First-principles data

We ran PBE0-D3(BJ) on gaseous AgCl(PH3) and found that its r(Ag-Cl) between the central atom and the ligand is 2.280 Å, its r(Ag-P) between the central atom and the ligand is 2.313 Å, its IAO atomic charge at the Ag centre is 0.49 e and its q(Ag) of the central atom from Bader analysis is 0.37 e.